First-principles data

According to RPBE, ordered Zr₀.₅Ti₀.₅O₂ (P4̄m2, No. 115) (remark: doubtful) has a hole mass (harmonic mean over directions) of 1.587 m_e.
According to PBE, LiCuMn₂O₄ (P1̄, No. 2) (remark: doubtful: the gap is so narrow that the bands may be inverted) has a hole mass (harmonic mean over directions) of 1.631 m_e.
At the GLLB-SC level, a sheet of ScSbSeSTe shows a hole mass (harmonic mean over directions) of 0.559 m_e.
At the r²SCAN+rVV10 level, ordered Cd₀.₄Zn₀.₆S₀.₈Se₀.₂ (R3m, No. 160) (at 1 GPa) shows a hole mass (harmonic mean over directions) of 0.365 m_e.
At the PBEsol level, Ag2TaSbO6 (R-3) (+3.6% shear strain between [1-100] and [0001]) (remark: doubtful) shows a hole mass (harmonic mean over directions) of 3.777 m_e.
At the TPSS level, ordered GaP₀.₂₅As₀.₇₅ (Pmm2, No. 25) shows a hole mass (harmonic mean over directions) of 0.149 m_e.
At the optB88-vdW level, ordered Ga₀.₁₂₅Al₀.₈₇₅As₀.₅Sb₀.₅ (Cm, No. 8) shows a hole mass (harmonic mean over directions) of 0.200 m_e.
According to PBEsol, a nanosheet of ordered H₂Mg₀.₅Cd₀.₅O₂ (+1% biaxial strain in its plane) (remark: doubtful) has a hole mass (harmonic mean over directions) of 1.153 m_e.
At the AM05 level, BaSrZr2O6 (Amm2) (+1.2% uniaxial strain along [001]) shows a hole mass (harmonic mean over directions) of 1.338 m_e.
According to LDA, WMoS4 (P-6m2) has a hole mass (harmonic mean over directions) of 0.667 m_e.
At the PBEsol level, In2GaAlO6 (R3) (+1% biaxial strain in the (0001) plane) shows a hole mass (harmonic mean over directions) of 1.914 m_e, an energy relative to the unstrained cell of 2.313 meV/atom and a mean in-plane stress, positive in tension of 3.849 GPa.
According to LDA+U, PbBi₂TiO₆ (R3, No. 146) has a hole mass (harmonic mean over directions) of 0.907 m_e.
According to PBE, La₃TaO₇ (Cmmm, No. 65) (+1% biaxial strain in the (001) plane, other dimensions held) (remark: doubtful) has a hole mass (harmonic mean over directions) of 1.516 m_e.
According to RPBE, LuGaAl₂O₆ (R3, No. 146) has a hole mass (harmonic mean over directions) of 3.073 m_e.
At the r²SCAN+rVV10 level, Pb2ZrTiO6 (P4/mmm) shows a hole mass (harmonic mean over directions) of 0.462 m_e.
At the PBE level, ordered InGa₀.₅Al₀.₅S₃ (P6̄m2, No. 187) shows a hole mass (harmonic mean over directions) of 0.831 m_e.